α-PbO2-type SnO2 (Pbcn), -4.5% biaxial strain in the (100) plane by DFT (PBEsol) → orientationally averaged effective hole mass (harmonic average) 1.192 m0, median optical excitation energy 8.644 eV, mean in-plane stress σ∥ (positive = tensile) -10.68 GPa
AsBrC (R3m, rhombohedral) by TASK → orientationally averaged effective hole mass (harmonic average) 1.685 m0
cubic CsF3Pb by DFT (r2SCAN) → orientationally averaged effective hole mass (harmonic average) 0.358 m0
CoMg4STe4 (I-4, tetragonal) by mBEEF (remark: doubtful) → orientationally averaged effective hole mass (harmonic average) 0.619 m0
Cu2Mo2O7 (P-1) by DFT (PBEsol) → orientationally averaged effective hole mass (harmonic average) 1.913 m0, VRH shear modulus G 18.66 GPa, modulus of elasticity (Hill average) 50.79 GPa, Poisson's ratio (Voigt–Reuss–Hill average) 0.361, aggregate compressional wave velocity VP 3.997 km s⁻¹
C3Si2 (C2/m, monoclinic), uniaxial strain ∥ [100]: -1% by PBEsol+D3(BJ) → orientationally averaged effective hole mass (harmonic average) 0.417 m0, energy difference ΔE with respect to the unstrained lattice 1.337 meV per atom, stress along the uniaxial loading direction (positive for tension) -4.411 GPa
CSe2 (P4_2/mnm, tetragonal), under 2 GPa pressure by TASK (remark: doubtful) → orientationally averaged effective hole mass (harmonic average) 0.643 m0
C5H4N2O2 (P21/m), at 2 GPa by HSE06+D3(BJ) (remark: doubtful) → orientationally averaged effective hole mass (harmonic average) 5.805 m0
HfTiMo2O10 (P-1) by DFT (PBEsol) (remark: doubtful) → orientationally averaged effective hole mass (harmonic average) 0.641 m0
In2O6SnSr (R-3, rhombohedral), (0001)-plane biaxial strain: -0.5% by hybrid DFT (HSE06) (remark: doubtful) → orientationally averaged effective hole mass (harmonic average) 1.792 m0
CuFSSr (P4/nmm, tetragonal) by DFT (LDA) (remark: doubtful) → orientationally averaged effective hole mass (harmonic average) 0.814 m0
B3RbS5 (P1, triclinic), in the unit cell of KB3S5 by BLYP+D3(BJ) (remark: doubtful) → orientationally averaged effective hole mass (harmonic average) 2.537 m0
AsInS4 (I-4, tetragonal) by DFT (PBEsol) → orientationally averaged effective hole mass (harmonic average) 0.894 m0, VRH shear modulus G 10.27 GPa, modulus of elasticity (Hill average) 25.77 GPa, C11 29.27 GPa, C12 4.21 GPa
In4O9Sr3 (R32, rhombohedral) by LAK (remark: doubtful) → orientationally averaged effective hole mass (harmonic average) 2.001 m0
Ba4CdO5 (I4/m, tetragonal), in the unit cell of Ba4SrO5 by BLYP (remark: doubtful) → orientationally averaged effective hole mass (harmonic average) 1.146 m0
N2OZr2 (I4/mmm, tetragonal), +3% (100) biaxial strain, out-of-plane dimension fixed by GLLB-SC (remark: doubtful) → orientationally averaged effective hole mass (harmonic average) 0.860 m0
ordered PbS0.25Se0.5Te0.25 (I-42m, tetragonal) by DFT (r2SCAN) (remark: doubtful) → orientationally averaged effective hole mass (harmonic average) 0.573 m0
Cl4H2Pb2 (P2_1/c, monoclinic) by OFR2 → orientationally averaged effective hole mass (harmonic average) 1.227 m0
Al7As3N2P2 (Cm, monoclinic) by DFT (PBEsol) → orientationally averaged effective hole mass (harmonic average) 0.400 m0, VRH shear modulus G 47.60 GPa, modulus of elasticity (Hill average) 122.3 GPa, Poisson's ratio (Voigt–Reuss–Hill average) 0.285, hardness (Vickers, empirical estimate) 7.187 GPa
RbKC2 (P-1) by DFT (PBEsol) (remark: doubtful) → orientationally averaged effective hole mass (harmonic average) 4.881 m0
GeO8Pb2Zn2 (C2/m, monoclinic), in the unit cell of Zn2Sn2GeO8 by DFT (LDA) (remark: doubtful) → orientationally averaged effective hole mass (harmonic average) 2.532 m0
MgO2Sr (Cmcm, orthorhombic) by DFT (PBEsol) → orientationally averaged effective hole mass (harmonic average) 1.149 m0
CuGaSe2 (Ibam, orthorhombic) by mTASK → orientationally averaged effective hole mass (harmonic average) 0.609 m0 [experimental value: CuGaSe2 (I-42d): hole mass = 1.2 m_e]
CCsN (R3m, rhombohedral) by DFT (PBEsol) → orientationally averaged effective hole mass (harmonic average) 1.992 m0
CaS6SnSr4 (C2/m, monoclinic) by DFT (LDA) (remark: doubtful) → orientationally averaged effective hole mass (harmonic average) 2.366 m0
C14H12O8S4 (P-1), -1% uniaxial strain along [001] by r2SCAN+D3(BJ) → orientationally averaged effective hole mass (harmonic average) 2.169 m0
C6H9N3S2 (P2_1, monoclinic), (001)-plane biaxial strain: -1.2% by r2SCAN+D3(BJ) (remark: doubtful) → orientationally averaged effective hole mass (harmonic average) 8.221 m0
corundum-type In2O3 (R-3c, rhombohedral), applied [1-100]–[11-20] shear of +2.25% by DFT (r2SCAN) (remark: doubtful) → orientationally averaged effective hole mass (harmonic average) 1.608 m0
α-B2O3, uniaxial strain ∥ [0001]: +3% by DFT (PBEsol) (remark: doubtful) → orientationally averaged effective hole mass (harmonic average) 3.523 m0
Cd2S3Sn (C2/m, monoclinic), C2/m-type ordering by hybrid DFT (HSE06) → orientationally averaged effective hole mass (harmonic average) 0.340 m0
ordered AlSe0.5S0.5 (P2_1/m, monoclinic), in the unit cell of Ga2SeS by r2SCAN+D3(BJ) → orientationally averaged effective hole mass (harmonic average) 0.563 m0, VRH shear modulus G 21.87 GPa, modulus of elasticity (Hill average) 54.85 GPa
Nb2O5 (C2/m, monoclinic), applied [100]–[010] shear of +1.12% by DFT (PBEsol) → orientationally averaged effective hole mass (harmonic average) 1.170 m0, energy difference ΔE with respect to the unstrained lattice 0.240 meV per atom, stress in shear 0.397 GPa